harmonic transition-state theory on rev-vdW-DF2 run on reaction Al(N(CH3)2)(Me-amd)* → Al(N(CH3)2)* + Me-amd* on Al/Cu-terminated η2-CuAl(001) (axes b < c < a), Me-amd: N,N'-dimethylacetamidinate (remark: this method missed its lab check on barriers; the saddle has no imaginary mode on a rigid slab; DFT didn't follow the whole path) finished: decadic logarithm of the forward rate coefficient in s⁻¹ at 200 °C = 0.1, decadic logarithm of the forward rate coefficient in s⁻¹ at 300 °C = 2.2, decadic logarithm of the forward rate coefficient in s⁻¹ at 400 °C = 3.7, log10(k_rev/s⁻¹) at 300 °C, per site at unit coverages = 0.2
harmonic transition-state theory on rev-vdW-DF2 run on surface dissociation step CH3CH(CH)N* + * → CH3C(CH)N* + H* on Co/Si-terminated CoSi2(110) (remark: this method missed its lab check on barriers) finished: decadic logarithm of the forward rate coefficient in s⁻¹ at 200 °C = 7.6, decadic logarithm of the forward rate coefficient in s⁻¹ at 300 °C = 8.6, decadic logarithm of the forward rate coefficient in s⁻¹ at 400 °C = 9.3, log10(k_rev/s⁻¹) at 300 °C, per site at unit coverages = 6.9
harmonic transition-state theory on optB88-vdW//rev-vdW-DF2 run on CHC(C)CH(O)CC* dissociation into CHC(C)CHO* and C2* on Ir(100) (remark: the same calculation in rev-vdW-DF2 missed its lab check on barriers) finished: decadic logarithm of the forward rate coefficient in s⁻¹ at 200 °C = 10.0, decadic logarithm of the forward rate coefficient in s⁻¹ at 300 °C = 10.6, decadic logarithm of the forward rate coefficient in s⁻¹ at 400 °C = 11.0, log10(k_rev/s⁻¹) at 300 °C, per site at unit coverages = 5.3
harmonic transition-state theory on RPBE//rev-vdW-DF2 run on SiH3CH3(ads) → SiH2CH3(ads) + H(ads) on TaSi2(10-12) (Si termination, F precoverage 15.7 nm⁻²), slab area 1.53 × 10⁻¹⁴ cm² per cell (remark: the surface itself rearranges; the layer rearranges into a lower form than its reference; the layer has a lower arrangement that the search missed; counts from the reactant's rearranged layer; the search may have missed a lower arrangement of the layer; may include a further rebuilding of the surface; the reactant is unbound in this method, so this means little) finished: decadic logarithm of the forward rate coefficient in s⁻¹ at 200 °C = 6.5, decadic logarithm of the forward rate coefficient in s⁻¹ at 300 °C = 7.6, decadic logarithm of the forward rate coefficient in s⁻¹ at 400 °C = 8.4
harmonic transition-state theory on r²SCAN+rVV10//rev-vdW-DF2 run on reaction Cu(P(CH3)3)(Cp)* → Cu(P(CH3)3)* + (Cp)* on Cu(111) (remark: the same calculation in rev-vdW-DF2 missed its lab check on barriers; no saddle, as the path falls straight to the products) finished: decadic logarithm of the forward rate coefficient in s⁻¹ at 200 °C = 12.2, decadic logarithm of the forward rate coefficient in s⁻¹ at 300 °C = 12.2, decadic logarithm of the forward rate coefficient in s⁻¹ at 400 °C = 12.1, log10(k_rev/s⁻¹) at 300 °C, per site at unit coverages = 9.9, log10 γ at 300 °C, γ = reaction probability per gas-surface collision = 0.0
harmonic transition-state theory on r²SCAN+rVV10//rev-vdW-DF2 run on reaction Al(CH3)(Cp)* → Al(CH3)* + (Cp)* on Al-terminated Ni2Al3(10-11) (remark: the same calculation in rev-vdW-DF2 missed its lab check on barriers) finished: decadic logarithm of the forward rate coefficient in s⁻¹ at 200 °C = 9.5, decadic logarithm of the forward rate coefficient in s⁻¹ at 300 °C = 10.2, decadic logarithm of the forward rate coefficient in s⁻¹ at 400 °C = 10.7, log10(k_rev/s⁻¹) at 300 °C, per site at unit coverages = 1.5
harmonic transition-state theory on r²SCAN+rVV10//rev-vdW-DF2 run on dissociation of adsorbed Ru(cyclo[C(CHCH3)CHCHCHCH]) into Ru* and cyclo[C(CHCH3)CHCHCHCH]* on Ru(0001) (remark: the same calculation in rev-vdW-DF2 missed its lab check on barriers; an adsorbate's ring lies on the surface, and has nearly left its metal; the barrier may be too low, as DFT didn't follow the whole path) finished: decadic logarithm of the forward rate coefficient in s⁻¹ at 200 °C = 8.0, decadic logarithm of the forward rate coefficient in s⁻¹ at 300 °C = 8.9, decadic logarithm of the forward rate coefficient in s⁻¹ at 400 °C = 9.5
harmonic transition-state theory on RPBE//rev-vdW-DF2 run on the reaction ScBr3* + H* → ScBr2* + HBr* on Sc/Si-terminated ScSi(010) (axes c < a < b) (remark: the path's real top is probably higher; probably too high; only an estimate, as no saddle converged) finished: base-10 logarithm of the per-site forward rate constant in s⁻¹ at 200 °C and unit coverages = -17.8, base-10 logarithm of the per-site forward rate constant in s⁻¹ at 300 °C and unit coverages = -12.1, base-10 logarithm of the per-site forward rate constant in s⁻¹ at 400 °C and unit coverages = -8.1
harmonic transition-state theory on rev-vdW-DF2 run on reaction Pt(CH3)(cod)* → Pt(cod)* + CH3* on Pt(111), cod: 1,5-cyclooctadiene (remark: this method missed its lab check on barriers) finished: decadic logarithm of the forward rate coefficient in s⁻¹ at 200 °C = 9.0, decadic logarithm of the forward rate coefficient in s⁻¹ at 300 °C = 9.8, decadic logarithm of the forward rate coefficient in s⁻¹ at 400 °C = 10.3, log10(k_rev/s⁻¹) at 300 °C, per site at unit coverages = 1.1
harmonic transition-state theory on rev-vdW-DF2 run on the reaction OH* → H* + O* on Ru/Si-terminated CsCl-type RuSi(110) precovered with 12.3 Si per nm², 0.97 nm² cell (remark: this method missed its lab check on clean surfaces' barriers) finished: decadic logarithm of the forward rate coefficient in s⁻¹ at 200 °C = 7.0, decadic logarithm of the forward rate coefficient in s⁻¹ at 300 °C = 8.0, decadic logarithm of the forward rate coefficient in s⁻¹ at 400 °C = 8.7, log10(k_rev/s⁻¹) at 300 °C, per site at unit coverages = -2.8
harmonic transition-state theory on optB88-vdW//rev-vdW-DF2 run on reaction Zr(CH3O)(MeCp)2(CH2)* → Zr(CH3O)(MeCp)2* + CH2* on Al-terminated D023-ZrAl3(110) (remark: the same calculation in rev-vdW-DF2 missed its lab check on barriers; no saddle, and the path may rise further) finished: decadic logarithm of the forward rate coefficient in s⁻¹ at 200 °C = 2.0, decadic logarithm of the forward rate coefficient in s⁻¹ at 300 °C = 4.0, decadic logarithm of the forward rate coefficient in s⁻¹ at 400 °C = 5.4, log10(k_rev/s⁻¹) at 300 °C, per site at unit coverages = 0.9
harmonic transition-state theory on r²SCAN+rVV10//rev-vdW-DF2 run on reaction Ni(CO)4* → Ni(CO)3* + CO* on Si-terminated NiSi2(111) whose surface already holds 5.2 CO per nm², slab area 1.15 × 10⁻¹⁴ cm² per cell (remark: the same calculation in rev-vdW-DF2 missed its lab check on clean surfaces' barriers; the surface itself rearranges; may be too fast, as any rise to the separated fragments isn't counted) finished: decadic logarithm of the forward rate coefficient in s⁻¹ at 200 °C = 6.1, decadic logarithm of the forward rate coefficient in s⁻¹ at 300 °C = 7.0, decadic logarithm of the forward rate coefficient in s⁻¹ at 400 °C = 7.7
harmonic transition-state theory on rev-vdW-DF2 run on Si3H8* + I* → SiH3SiH2SiH2* + HI* step on the (110) facet of tetragonal-phase MoSi2 with Mo/Si termination (remark: this method missed its lab check on barriers; an adsorbate has partly split) finished: base-10 logarithm of the per-site forward rate constant in s⁻¹ at 200 °C and unit coverages = 2.1, base-10 logarithm of the per-site forward rate constant in s⁻¹ at 300 °C and unit coverages = 4.0, base-10 logarithm of the per-site forward rate constant in s⁻¹ at 400 °C and unit coverages = 5.4
harmonic transition-state theory on optB88-vdW//rev-vdW-DF2 run on HF(ads) → F(ads) + H(ads) on Si-terminated ZrSi2(021) in the c < a < b axis setting (remark: the same calculation in rev-vdW-DF2 missed its lab check on barriers) finished: decadic logarithm of the forward rate coefficient in s⁻¹ at 200 °C = 13.0, decadic logarithm of the forward rate coefficient in s⁻¹ at 300 °C = 13.1, decadic logarithm of the forward rate coefficient in s⁻¹ at 400 °C = 13.1, log10(k_rev/s⁻¹) at 300 °C, per site at unit coverages = -0.9, log10 γ at 300 °C, γ = reaction probability per gas-surface collision = 0.0
harmonic transition-state theory on r²SCAN+rVV10//rev-vdW-DF2 run on conversion of adsorbed RuO(OH) and adsorbed hydrogen into adsorbed RuO and adsorbed H2O on Al/Ru-terminated RuAl(110) (remark: the same calculation in rev-vdW-DF2 missed its lab check on barriers; the saddle is only one stage's, and another may be higher; DFT didn't follow the whole path; the slab's lower magnetic state isn't used) finished: base-10 logarithm of the per-site forward rate constant in s⁻¹ at 200 °C and unit coverages = -5.7, base-10 logarithm of the per-site forward rate constant in s⁻¹ at 300 °C and unit coverages = -2.3, base-10 logarithm of the per-site forward rate constant in s⁻¹ at 400 °C and unit coverages = 0.2, log10(k_rev/s⁻¹) at 300 °C, per site at unit coverages = 7.7
harmonic transition-state theory on rev-vdW-DF2 run on the reaction Ni(CH3CH(CH2)NC(CH3)NCH(CH3)CH3)* → Ni* + CH3CH(CH2)NC(CH3)NCH(CH3)CH3* on Ni/Si-terminated NiSi(010) (axes b < a < c) (remark: this method missed its lab check on barriers; the barrier may be too low, as DFT didn't follow the whole path) finished: decadic logarithm of the forward rate coefficient in s⁻¹ at 200 °C = 0.4, decadic logarithm of the forward rate coefficient in s⁻¹ at 300 °C = 2.5, decadic logarithm of the forward rate coefficient in s⁻¹ at 400 °C = 4.0, log10(k_rev/s⁻¹) at 300 °C, per site at unit coverages = 2.5
harmonic transition-state theory on optB88-vdW//rev-vdW-DF2 run on reaction Sc(Me-amd)Cp2* → Sc(CH3NC(CH3)NCH2)Cp2* + H* on Al/Sc-terminated Al3Sc(111) precovered with 6.9 H per nm², 2.03 nm² cell, Me-amd: N,N'-dimethylacetamidinate (remark: the same calculation in rev-vdW-DF2 missed its lab check on clean surfaces' barriers; the search may have missed a lower arrangement of the layer; may be too fast, as any rise to the separated fragments isn't counted) finished: decadic logarithm of the forward rate coefficient in s⁻¹ at 200 °C = -1.1, decadic logarithm of the forward rate coefficient in s⁻¹ at 300 °C = 1.2, decadic logarithm of the forward rate coefficient in s⁻¹ at 400 °C = 2.8, log10 of the reactive sticking coefficient at 300 °C, neglecting site blocking by the layer = -8.4
harmonic transition-state theory on rev-vdW-DF2 run on reaction Al(CH3CH(CH2)CH3)2(acac)* → Al(CH3CH(CH2)CH3)2* + acac* on Al-terminated NiAl(100), acac: acetylacetonate (remark: this method missed its lab check on barriers; only an estimate, as no saddle converged) finished: decadic logarithm of the forward rate coefficient in s⁻¹ at 200 °C = 3.0, decadic logarithm of the forward rate coefficient in s⁻¹ at 300 °C = 5.0, decadic logarithm of the forward rate coefficient in s⁻¹ at 400 °C = 6.4, log10(k_rev/s⁻¹) at 300 °C, per site at unit coverages = 5.6, log10 γ at 300 °C, γ = reaction probability per gas-surface collision = 0.0
harmonic transition-state theory on r²SCAN+rVV10//rev-vdW-DF2 run on reaction Cu(hfac)(vtms)* → Cu(hfac)* + vtms* on Al-terminated θ-CuAl2(001) precovered with 5.5 C2H5 per nm², 1.83 nm² cell, hfac: hexafluoroacetylacetonate, vtms: vinyltrimethylsilane, SiC5H12 (remark: the same calculation in rev-vdW-DF2 missed its lab check on clean surfaces' barriers; the surface itself rearranges; it may split as it lands; no saddle was found on the path; may be too fast, as any rise to the separated fragments isn't counted) finished: decadic logarithm of the forward rate coefficient in s⁻¹ at 200 °C = 0.9, decadic logarithm of the forward rate coefficient in s⁻¹ at 300 °C = 3.4, decadic logarithm of the forward rate coefficient in s⁻¹ at 400 °C = 5.1
harmonic transition-state theory on r²SCAN+rVV10//rev-vdW-DF2 run on dissociation of adsorbed (CH3)3CNH2 into adsorbed CH3C(CH2)(CH3)NH2 and H on CO-precovered Rh(111) (7.9 CO per nm²), slab area 1.01 × 10⁻¹⁴ cm² per cell (remark: the same calculation in rev-vdW-DF2 missed its lab check on clean surfaces' barriers; the slab's lower magnetic state isn't used; may be too fast, as any rise to the separated fragments isn't counted) finished: decadic logarithm of the forward rate coefficient in s⁻¹ at 200 °C = 6.5, decadic logarithm of the forward rate coefficient in s⁻¹ at 300 °C = 7.6, decadic logarithm of the forward rate coefficient in s⁻¹ at 400 °C = 8.3
harmonic transition-state theory on RPBE//rev-vdW-DF2 run on the reaction MoOI* → MoO* + I* on Si-terminated Mo5Si3(110) finished: decadic logarithm of the forward rate coefficient in s⁻¹ at 200 °C = 0.5, decadic logarithm of the forward rate coefficient in s⁻¹ at 300 °C = 2.7, decadic logarithm of the forward rate coefficient in s⁻¹ at 400 °C = 4.3, log10(k_rev/s⁻¹) at 300 °C, per site at unit coverages = 1.7
harmonic transition-state theory on r²SCAN+rVV10//rev-vdW-DF2 run on dissociation of adsorbed CH3OH into adsorbed CH2OH and H on (CH3)3CN-precovered Mo(321) (3.0 (CH3)3CN per nm²), slab area 1.67 × 10⁻¹⁴ cm² per cell (remark: the same calculation in rev-vdW-DF2 missed its lab check on clean surfaces' barriers; the layer has a lower arrangement that the search missed; the layer rearranges into a higher form than its reference, and a lower one may exist; the search may have missed a lower arrangement of the layer) finished: decadic logarithm of the forward rate coefficient in s⁻¹ at 200 °C = 4.6, decadic logarithm of the forward rate coefficient in s⁻¹ at 300 °C = 6.0, decadic logarithm of the forward rate coefficient in s⁻¹ at 400 °C = 7.0, log10(k_rev/s⁻¹) at 300 °C, per site at unit coverages = -3.0
harmonic transition-state theory on RPBE//rev-vdW-DF2 run on reaction (Cp)* → cyclo[CCHCHCHCH]* + H* on Co/Si-terminated CoSi(100) precovered with 15.4 Si per nm², slab area 1.17 × 10⁻¹⁴ cm² per cell (remark: the surface itself rearranges; the layer rearranges into a higher form than its reference, and a lower one may exist) finished: decadic logarithm of the forward rate coefficient in s⁻¹ at 200 °C = -2.9, decadic logarithm of the forward rate coefficient in s⁻¹ at 300 °C = 0.1, decadic logarithm of the forward rate coefficient in s⁻¹ at 400 °C = 2.2, log10(k_rev/s⁻¹) at 300 °C, per site at unit coverages = 2.0
harmonic transition-state theory on RPBE//rev-vdW-DF2 run on splitting of surface-bound RhCl(CO)2 into surface-bound Rh(CO)2 and Cl on the Al/Rh-terminated (110) face of RhAl already carrying 5.9 CH3 adsorbates per square nanometer, slab area 1.01 × 10⁻¹⁴ cm² per cell (remark: it may split as it lands; no saddle, as the path falls straight to the products; may be too fast, as any rise to the separated fragments isn't counted) finished: decadic logarithm of the forward rate coefficient in s⁻¹ at 200 °C = 12.7, decadic logarithm of the forward rate coefficient in s⁻¹ at 300 °C = 12.7, decadic logarithm of the forward rate coefficient in s⁻¹ at 400 °C = 12.7
harmonic transition-state theory on RPBE//rev-vdW-DF2 run on reaction W((CH3)3CN)2(N(CH3)2)2* → W((CH3)3CN)(N(CH3)2)2* + (CH3)3CN* on Si-terminated tetragonal WSi2(112) finished: decadic logarithm of the forward rate coefficient in s⁻¹ at 200 °C = -10.6, decadic logarithm of the forward rate coefficient in s⁻¹ at 300 °C = -6.5, decadic logarithm of the forward rate coefficient in s⁻¹ at 400 °C = -3.7, log10(k_rev/s⁻¹) at 300 °C, per site at unit coverages = -16.4, log10 γ at 300 °C, γ = reaction probability per gas-surface collision = -30.5
harmonic transition-state theory on r²SCAN+rVV10//rev-vdW-DF2 run on surface step SiH2Cl2* → SiHCl2* + H* on the Ni termination of δ-Ni2Si(100) (cell axes b < a < c) covered beforehand with 5.7 CO per nm², slab area 1.05 × 10⁻¹⁴ cm² per cell (remark: the same calculation in rev-vdW-DF2 missed its lab check on clean surfaces' barriers; the layer rearranges into a higher form than its reference, and a lower one may exist; an adsorbed state may be short-lived) finished: decadic logarithm of the forward rate coefficient in s⁻¹ at 200 °C = 13.0, decadic logarithm of the forward rate coefficient in s⁻¹ at 300 °C = 13.0, decadic logarithm of the forward rate coefficient in s⁻¹ at 400 °C = 13.0
harmonic transition-state theory on optB88-vdW//rev-vdW-DF2 run on reaction Hf(MeCp)(NH)* + H* → Hf(NH)* + MeCpH* on Hf/N-terminated HfN(100), MeCpH: 1-methylcyclopentadiene (remark: the same calculation in rev-vdW-DF2 missed its lab check on barriers; the saddle is only one stage's, and another may be higher; a lower path, on which other bonds change too, may exist; DFT didn't follow the whole path) finished: base-10 logarithm of the per-site forward rate constant in s⁻¹ at 200 °C and unit coverages = -12.0, base-10 logarithm of the per-site forward rate constant in s⁻¹ at 300 °C and unit coverages = -7.9, base-10 logarithm of the per-site forward rate constant in s⁻¹ at 400 °C and unit coverages = -4.9, log10(k_rev/s⁻¹) at 300 °C, per site at unit coverages = 7.7
harmonic transition-state theory on rev-vdW-DF2 run on WO(C2H5)F3* dissociation into WOF3* and C2H5* on W(110) (remark: this method missed its lab check on barriers) finished: decadic logarithm of the forward rate coefficient in s⁻¹ at 200 °C = 7.1, decadic logarithm of the forward rate coefficient in s⁻¹ at 300 °C = 8.2, decadic logarithm of the forward rate coefficient in s⁻¹ at 400 °C = 9.0, log10(k_rev/s⁻¹) at 300 °C, per site at unit coverages = -0.7
harmonic transition-state theory on r²SCAN+rVV10//rev-vdW-DF2 run on Hf(CH3)2* + H* → Hf(CH3)* + CH4* on the Si-terminated HfSi(210) surface (b < c < a) (remark: the same calculation in rev-vdW-DF2 missed its lab check on barriers; the saddle is only one stage's, and another may be higher; a lower minimum lies just before the saddle; DFT didn't follow the whole path) finished: base-10 logarithm of the per-site forward rate constant in s⁻¹ at 200 °C and unit coverages = 2.0, base-10 logarithm of the per-site forward rate constant in s⁻¹ at 300 °C and unit coverages = 4.0, base-10 logarithm of the per-site forward rate constant in s⁻¹ at 400 °C and unit coverages = 5.3